Simulation summary

PtAgYb₂Sb₂ (P4̄m2) / PET-OMat-S (machine-learned potential) / maximum zone-centre vibrational frequency of the computational cell 156.4 cm⁻¹ / enthalpy of mixing ΔH_mix from the F4̄3m end members YbPtSb and YbAgSb -1.279 meV atom⁻¹
Al5NAs4 (Imm2) / PBEsol / lowest optical phonon frequency at Γ (imaginary shown as negative) 74.03 cm⁻¹